DFT results

Mo(CH3)I3* + H* → MoI3* + CH4* step on the (110) surface of Mo | harmonic transition-state theory on rev-vdW-DF2 (remark: this method missed its lab check on barriers; a bond is so stretched that an adsorbate may be little more than its pieces; the path may rise further; only an estimate, as no saddle converged) | log10(k_rev/s⁻¹) at 300 °C, per site at unit coverages: 4.8